{"formula": "HfMgN2", "sg": "Pnma", "xc": "r2SCAN+rVV10", "calculated band gap [eV]": 2.02}
{"formula": "Zn3NF3", "sg": "Pm-3m", "xc": "HSE", "calculated smallest direct gap [eV]": 4.304}
{"formula": "S6SnTi2", "sg": "P-3m1", "xc": "rVV10", "shear modulus (Hill average) [GPa]": 23.99, "Young's modulus (Hill average) [GPa]": 60.06, "elastic constant C11 [GPa]": 133.1, "elastic constant C12 [GPa]": 31.86, "elastic constant C13 [GPa]": 13.67}
{"formula": "As2BeCs4", "sg": "R-3m", "case": "with the lattice vectors of Cs4BeP2", "xc": "r²SCAN", "lowest optical phonon at the zone centre (negative if imaginary) [cm⁻¹]": 30.53, "mean electronic relative permittivity": 4.689, "long-wavelength refractive index (mean over directions)": 2.165}
{"formula": "Ca2O7Sb2", "sg": "P-1", "xc": "GGA-PBEsol", "mean electron effective mass [m_e]": 0.39}
{"formula": "P2PdPtY2", "sg": "P-6m2", "xc": "GGA-PBEsol", "volume [Å³/atom]": 18.4}
{"formula": "BeZnS2", "sg": "P-4m2", "case": "at 1.5 GPa", "xc": "PET-OMat-S (machine-learned potential)", "mean lattice thermal conductivity at 300 K [W/(m K)]": 26.45, "lattice thermal conductivity across the c axis at 300 K [W/(m K)]": 30.07, "lattice thermal conductivity along the c axis at 300 K [W/(m K)]": 19.22, "mean lattice thermal conductivity at 300 K with a single isotope of each element [W/(m K)]": 29.15}
{"formula": "CuMgSe4Zn2", "sg": "I-42m", "xc": "GGA-PBEsol", "elastic constant C33 [GPa]": 77.19, "elastic constant C44 [GPa]": 23.00, "Poisson's ratio (Hill average)": 0.392, "longitudinal speed of sound in a polycrystal [km/s]": 4.061, "transverse speed of sound in a polycrystal [km/s]": 1.710, "elastic Debye temperature [K]": 203.6}
{"formula": "RbCd4P2Sb", "sg": "R-3m", "xc": "HSE", "remark": "doubtful: the gap is so narrow that the bands may be inverted", "hole mass (harmonic mean over directions) [m_e]": 0.119}
{"formula": "Ba3O6W", "sg": "R-3", "xc": "PET-OMat-S (machine-learned potential)", "volume [Å³/atom]": 19.3}
{"formula": "TiZn2Ga", "sg": "P4/mmm", "case": "on the lattice of VZn2Ga", "xc": "r²SCAN", "phonon-limited resistivity at 300 K [μΩ cm]": 8.6}
{"formula": "Cd3Hg4Mg4Zn", "sg": "P-43m", "xc": "LDA", "density of states within about 0.4 eV of the Fermi level [states/eV per atom]": 0.364}
{"formula": "LiPtTi4", "sg": "P4/mmm", "case": "(110) biaxial strain, ε_∥ = -2.4%, ε_⊥ = 0", "xc": "r²SCAN", "mean distance to the nearest neighbour [Å]": 2.720, "shortest distance from Ti to its first shell of neighbours [Å]": 2.682, "longest distance from Ti to its first shell of neighbours [Å]": 3.390}
{"formula": "NiSc2Zn", "sg": "P4/mmm", "xc": "MACE-MPA-0 (machine-learned potential)", "volume [Å³/atom]": 17.3}
{"formula": "AlAs3In3Sb", "sg": "Pmm2", "xc": "HSE", "mean electron effective mass [m_e]": 0.05}
{"formula": "AlAuS2", "sg": "R-3m", "xc": "RPA@r2SCAN", "formation energy [eV/atom]": -0.97}
{"formula": "AgPtTaZn", "sg": "I-4m2", "xc": "GGA-PBEsol", "density of states within about 0.2 eV of the Fermi level [states/eV per atom]": 0.299, "mean Fermi velocity [10⁵ m/s]": 2.814, "shear modulus (Hill average) [GPa]": 40.61, "Young's modulus (Hill average) [GPa]": 114.0, "elastic constant C11 [GPa]": 251.6, "elastic constant C12 [GPa]": 136.7}
{"formula": "Ge2O7ScY", "sg": "C2", "xc": "AM05", "calculated band gap [eV]": 4.18}
{"formula": "CaMg5P4", "sg": "P-3m1", "xc": "PET-OMAD-S (machine-learned potential)", "elastic constant C44 [GPa]": 36.93, "Poisson's ratio (Hill average)": 0.261, "longitudinal speed of sound in a polycrystal [km/s]": 6.611, "transverse speed of sound in a polycrystal [km/s]": 3.760, "elastic Debye temperature [K]": 457.1}
{"formula": "CoI6Pb2", "sg": "C2/m", "xc": "M08-SO", "net magnetic moment [μB/atom]": 0.33}
{"formula": "Ca3P2", "sg": "P-3m1", "xc": "GGA-PBEsol", "remark": "without LO-TO splitting", "highest zone-center phonon frequency [cm-1]": 275}
{"formula": "delafossite CuO2Sc", "sg": "R-3m", "case": "(11-20) biaxial strain, ε_∥ = +1.5%, ε_⊥ = 0", "xc": "GGA-PBEsol", "energy relative to the unstrained cell [meV/atom]": 7.021, "mean in-plane stress, positive in tension [GPa]": 5.783}
{"formula": "GeSi7Ta4", "sg": "Pmm2", "xc": "SevenNet-l3i5 (machine-learned potential)", "volume [Å³/atom]": 14.7}
{"formula": "AsNaSn", "sg": "P6_3mc", "xc": "TM", "remark": "doubtful: the gap is so narrow that the bands may be inverted", "mean electron effective mass [m_e]": 0.26}
{"formula": "CNb2", "sg": "P-3m1", "xc": "r²SCAN", "lowest optical phonon at the zone centre (negative if imaginary) [cm⁻¹]": 157.3}
{"formula": "Hf3S8Sr2", "sg": "C2/m", "case": "external pressure of 6 GPa", "xc": "LDA", "calculated smallest direct gap [eV]": 1.476}
{"formula": "Fr2Ga2Bi2O", "sg": "C2/m", "xc": "BEEF-vdW", "volume [Å³/atom]": 36.1}
{"formula": "Ag2AuSe4TiTl", "sg": "P-42m", "xc": "HSE", "remark": "without LO-TO splitting", "highest zone-center phonon frequency [cm-1]": 311}
{"formula": "O3ZnZr", "sg": "Pnma", "xc": "optB88-vdW", "volume [Å³/atom]": 11.7}
{"formula": "Ag4CsKRb2Te4", "sg": "I4mm", "xc": "GGA-PBEsol", "remark": "doubtful", "static dielectric constant": 12.3}
{"formula": "NbCoRuSi2", "sg": "I-4m2", "xc": "HSE", "elastic constant C44 [GPa]": 83.51, "Poisson's ratio (Hill average)": 0.302, "longitudinal speed of sound in a polycrystal [km/s]": 6.963, "transverse speed of sound in a polycrystal [km/s]": 3.706, "elastic Debye temperature [K]": 516.5}
{"formula": "LaSi2", "sg": "I4_1/amd", "case": "with the lattice vectors of YSi2", "xc": "r²SCAN", "lowest optical phonon at the zone centre (negative if imaginary) [cm⁻¹]": 127.9}